Computed values

Formula & Symmetry & expt. & Theory & Result \\
\hline
W$_2$Mn$_2$Ca$_3$O$_{12}$ & P1 & - & HSE06, on the structure from r2SCAN+U, of the electrons alone, at long wavelengths & birefringence 0.184; refractive index (RI) 2.205 \\
V$_2$Ga$_4$O$_{11}$ & P2$_1$/c & - & r2SCAN, of the electrons alone, at long wavelengths & birefringence 0.161; refractive index (RI) 1.949 \\
GaKTe$_2$ & I4/mcm & - & r2SCAN, of the electrons alone, at long wavelengths & birefringence 0.449; refractive index (RI) 2.623 \\
BaTeO3 & R3c & - & r2SCAN, of the electrons alone, at long wavelengths & birefringence 0.118; refractive index (RI) 2.008 \\
TiHf$_7$Ba$_8$O$_{24}$ & Pm-3m & - & r2SCAN, of the electrons alone, at long wavelengths & birefringence 0.000; refractive index (RI) 2.122 \\
Ti$_5$Mn$_6$Ge$_7$O$_{30}$ & P-1 & - & HSE06, on the structure from r2SCAN+U, of the electrons alone, at long wavelengths & birefringence 0.112 \\
SnIn$_4$S$_4$ & Pa-3 & - & HSEsol, of the electrons alone, at long wavelengths & birefringence 0.000; refractive index (RI) 2.691 \\
Al$_3$BeAs$_3$Te & Pmn2$_1$ & - & HSEsol, of the electrons alone, at long wavelengths & birefringence 0.073; refractive index (RI) 2.838 \\
BaHfP2 & I-42d & - & HSEsol, of the electrons alone, at long wavelengths & birefringence 0.355; refractive index (RI) 2.915 \\
PbHfF6 & Cmme & - & r2SCAN, of the electrons alone, at long wavelengths & birefringence 0.019; refractive index (RI) 1.685 \\
YMg5Al9C10 & Cm & - & r2SCANh, of the electrons alone, at long wavelengths & birefringence 0.238; refractive index (RI) 2.754 \\
NbTiBaTlO$_6$ & R3m & - & r2SCAN, of the electrons alone, at long wavelengths & birefringence 0.139; refractive index (RI) 2.396 \\
monoclinic WO3 & P21/c & size of the birefringence = 0.42 (single crystal, 298 K, maximum birefringence, modified Chaulnes method), refractive index = 2.5 (single crystal, 298 K, mean of principal indices, modified Chaulnes method) & r2SCAN, of the electrons alone, at long wavelengths & birefringence 0.318; refractive index (RI) 2.308 \\
Ga$_4$YLa$_3$O$_{12}$ & R3c & - & r2SCAN, of the electrons alone, at long wavelengths & birefringence 0.059; refractive index (RI) 2.130 \\
TiSnF6 & P1 & - & r2SCAN, of the electrons alone, at long wavelengths & birefringence 0.093; refractive index (RI) 1.721 \\
MgZnIn4Ge2N8 & Pm & - & r2SCANh, of the electrons alone, at long wavelengths & birefringence 0.034; refractive index (RI) 2.403 \\
TaLuO$_4$ & P2/c & - & HSE06, of the electrons alone, at long wavelengths & birefringence 0.080; refractive index (RI) 2.016 \\
rhombohedral GaLaO$_3$ & - & - & r2SCANh, of the electrons alone, at long wavelengths & birefringence 0.049; refractive index (RI) 2.093 \\
TaO2Br & P6/mmm & - & r2SCAN, of the electrons alone, at long wavelengths & birefringence 0.173; refractive index (RI) 1.836 \\
Ti$_2$HfBa$_3$O$_9$ & P-3m1 & - & r2SCAN, of the electrons alone, at long wavelengths & birefringence 0.007; refractive index (RI) 2.312 \\
SnCa$_2$C$_6$O$_6$N$_6$ & R-3 & - & r2SCANh, of the electrons alone, at long wavelengths & birefringence 0.315; refractive index (RI) 1.902 \\
In3Sn3ReSi2O9 & R3m & - & r2SCANh, of the electrons alone, at long wavelengths & birefringence 0.006; refractive index (RI) 2.346 \\
Ti$_2$YLaO$_5$S$_2$ & I4mm & - & r2SCAN, of the electrons alone, at long wavelengths & birefringence 0.003; refractive index (RI) 2.490 \\
W$_2$HfO$_8$ & P2$_1$3 & - & r2SCAN, of the electrons alone, at long wavelengths & birefringence 0.000; refractive index (RI) 1.819 \\